Simulation summary

We ran r²SCAN on Ca2In (Pnma) and found that its resistivity rise at 300 K is 0.34 % per K, its resistivity at 77 K is 23 μΩ cm, its resistivity of 8nm wire along best of three axes at 300 K is 130 μΩ cm, its current weighted mean free path at 300 K is 4.4 nm, its Drude lifetime at 300 K is 13 fs and its electronic thermal conductivity by Wiedemann Franz at 300 K is 6.6 W/(m K).
We ran r²SCAN on KLaO2 (R-3m) and found that its rms displacement along one axis at 298 K (K) is 0.124 Å, its rms displacement along one axis at 298 K (La) is 0.078 Å and its rms displacement along one axis at 298 K (O) is 0.096 Å.
When ScZnGe (P63/mmc) is calculated with r²SCAN, the plasma energy is 2.5 eV, the root mean square Fermi speed is 0.50 ×10⁶ m/s, the states of both spins at Fermi level is 0.17 per eV per atom, the electron phonon coupling lambda is 0.17, the transport electron phonon coupling is 0.17 and the phonon energy below which half of the transport coupling lies is 19 meV.
We ran r2SCAN+U on CoU2O6 (P321) and found that its vibrational free energy (50 K) is 55 meV/atom, its vibrational free energy (100 K) is 53 meV/atom, its vibrational free energy (200 K) is 42 meV/atom, its vibrational free energy (298 K) is 23 meV/atom, its vibrational free energy (600 K) is -75 meV/atom and its vibrational free energy (1000 K) is -261 meV/atom.
When CdZn3O4 (P3m1) is calculated with r²SCAN, the largest longitudinal e is 1.14 C/m², the largest longitudinal d is 12.9 pC/N, the largest shear d is 28.2 pC/N, the size of hydrostatic d is 0.9 pC/N, the largest longitudinal g is 117 mV m/N and the largest thickness coupling k2 is 6.0 %.
We ran r²SCAN on orthorhombic sodium perchlorate (Cmcm) and found that its strongest infrared line is 1103 cm-1, its strongest infrared line's intensity is 637 km/mol, its total infrared intensity is 2170 km/mol and its highest polar longitudinal frequency is 1207 cm-1.
When LaCrS3 (Pnma) (T = 300 K) is calculated with r²SCAN, the median free path (heat carriers) is 37 nm, the median speed (heat carriers) is 2.8 km/s and the median lifetime (heat carriers) is 11 ps.
We ran r²SCAN on PbPdF4 (I4/mcm) (at 300 K) and found that its cubic forces at classical thermal displacements percent of harmonic is 21, its four phonon percent of heat carrying phonons scattering is 14 and its tunnelling percent of conductivity is 17.